DFT results

Zr24RuW7N48 (Cm) / DFT-r2SCAN / volume 12.4 Å³ per atom